crystal & case & functional & remark & result \\
\hline
reaction Ir(cod)(Cp)* → Ir(Cp)* + cod* on Ir(111) precovered with 5.6 NH per nm² & 1.61 nm² cell, cod: 1,5-cyclooctadiene & optB88-vdW//rev-vdW-DF2 & the same calculation in rev-vdW-DF2 missed its lab check on clean surfaces' barriers; the layer has a lower arrangement that the search missed; the search may have missed a lower arrangement of the layer; DFT didn't follow the whole path & activation barrier from the adsorbed reactant 2.14 eV; energy of the transition state relative to the gas-phase reactant 0.91 eV \\
dissociation of adsorbed CH3C(C)CH2 into adsorbed CH3C(C)CH and H on the Al/Ru-terminated RuAl(110) surface & - & rev-vdW-DF2 & this method missed its lab check & activation barrier from the adsorbed reactant 0.58 eV \\
MoO2I2* → MoO2I* + I* on Mo(110) already carrying 7.1 × 10¹⁴ CH3/cm² & 1.12 nm² cell & RPBE//rev-vdW-DF2 & the barrier may be too high, as the path starts above the reactants' lowest state; the saddle has no imaginary mode on a rigid slab; DFT didn't follow the whole path & activation barrier from the adsorbed reactant 0.87 eV; energy of the transition state relative to the gas-phase reactant 0.35 eV; energy of the transition state less that on the clean surface, both relative to the gas 4.04 eV \\
the reaction CH2N* → HCN* + H* on Al-terminated NiAl(100) & - & optB88-vdW//rev-vdW-DF2 & the same calculation in rev-vdW-DF2 missed its lab check; the barrier may be too low, as DFT didn't follow the whole path & activation barrier from the adsorbed reactant 0.67 eV \\